Formula & Symmetry & System & Functional & Remark & Surface energy [J/m2] \\
\hline
Mg4Al3Os(HPO4)4(PO4)4·8H2O (010) surface & P1 & - & r²SCAN & perhaps lowered by a distortion & 0.66 \\
InPaO4 (111) surface & I41/amd & - & r²SCAN & perhaps lowered by a distortion & 1.00 \\
MgAlCrS4 (001) surface & Imma & - & r²SCAN & may be polar & 0.96 \\
Ga16Ge7SiS8 (001) surface & I-4 & - & r²SCAN & - & 0.88 \\
8-MnP4 (001) surface & C2/c & NM calculation & r²SCAN & - & 1.00 \\
Ag3SnTe3 (010) surface & P21/c & - & r2SCAN+rVV10 & - & 0.34 \\
Tm3Mg2Al (100) surface & P4/mmm & - & r²SCAN & - & 1.23 \\
Lu3Pd (201) surface & Pnma & - & r²SCAN & perhaps lowered by a distortion & 1.24 \\
Zr2TiN3 & Immm & (103) surface & r2SCAN+rVV10 & - & 1.79 \\
HgGeSb2 (100) surface & I-42d & - & r2SCAN+rVV10 & - & 0.55 \\
Ba2SiTe4 (010) surface & P21/m & - & r²SCAN & - & 0.25 \\
Ba2SiSe2S2 (10-2) surface & P21/m & - & r2SCAN+rVV10 & - & 0.51 \\